DFT results

We ran DFT-PBEsol on ordered Ba1.5Sr0.5HfSe4 (C2, monoclinic) and found that its formation energy is -1.66 eV/atom.

We ran DFT-PBEsol on α-quartz silicon(IV) oxide (+1.5% uniaxial strain along [0001]) and found that its energy relative to the unstrained cell is 0.829 meV/atom and its uniaxial stress, positive in tension is 1.369 GPa.

When ordered PbZn2S2.5Se0.5 (R3m, rhombohedral) is calculated with PET-MAD-S 1.6 (machine-learned potential), the formation energy is -0.77 eV/atom.

We ran DFT (LDA) on Pt7Ni2 (P-31m, trigonal) and found that its magnetic moment is 0.35 μB/atom.

We ran BEEF-vdW on Ta3TiCN3 (P4mm, tetragonal) and found that its calculated band gap is 0.00 eV.

We ran r2SCAN+SOC on Hg3Ag (Cmmm, orthorhombic) and found that its density of states within about 0.2 eV of the Fermi level is 0.277 states/eV per atom and its mean Fermi velocity is 11.26 10⁵ m/s.

When AgAuCuSbTe4 (P222, orthorhombic) (on the lattice of AgAuCuVTe4) is calculated with DFT-PBEsol, the lowest optical phonon at the zone centre (negative if imaginary) is 29.89 cm⁻¹.

We ran r2SCAN+D3(BJ) on ordered BeBr1.5I0.5 (Cm, monoclinic) and found that its hole mass (harmonic mean over directions) is 2.666 m_e.

We ran LC-ωPBE on BaAu2SnTe4 (I222) and found that its calculated band gap is 5.19 eV.

We ran rev-vdW-DF2 on KRhSe2 (R-3m, rhombohedral) and found that its electron effective mass is 0.29 m_e.

When CsK4CuO2Se (P4/mmm, tetragonal) (-1.5% uniaxial strain along [001]) is calculated with DFT-PBEsol, the calculated band gap is 1.16 eV.

We ran B3PW91 on SrAsH (R3m) and found that its calculated smallest direct gap is 2.771 eV.